* Mo(CH2CHCH2)Cp(CO)2 adsorbed on Mo(321) precovered with 10.8 NH per nm², slab cell with a surface area of 1.67 nm²: r2SCAN+rVV10//rev-vdW-DF2 (remark: the same calculation in rev-vdW-DF2 missed its lab check on clean surfaces; an adsorbed state may be short-lived; it may split as it lands) ΔE_ads (negative for stable adsorption) -0.82 eV
* CH4 adsorbed on β-Si3N4(0001) with 6.0 Si-H and 6.0 NH per nm², coverage 0.67 per nm², intact: RPBE-D3//r2SCAN+rVV10 (remark: not checked against measurements) binding energy to the surface (negative if bound) -0.20 eV